{"formula": "PdCrO2", "sg": "C2/m", "case": "-1.5% (010) biaxial strain", "xc": "GGA-PBE", "cell volume per atom [A^3/atom]": 11.2}
{"formula": "In2AlP2As", "sg": "P3m1", "case": "+1.5% (0001) biaxial strain", "xc": "GGA-PBE", "cell volume per atom [A^3/atom]": 26.0}